Compound; Symmetry; Method; Stiffness coefficient c46 [GPa]
NbP4O12; C2/c; r²SCAN; 6.5